DFT results

When ordered Sn<sub>0.25</sub>Ge<sub>0.75</sub>O (space group Pm) is calculated with r2SCAN+rVV10, the mean distance between the oxygen site and the 3 closest atoms is 1.983 angstrom. We ran r2SCAN+D3(BJ) on the platinum nickel oxide PtNiO<sub>4</sub> (space group P2/m) and found that its mean distance between the oxygen site and the 3 closest atoms is 1.948 angstrom.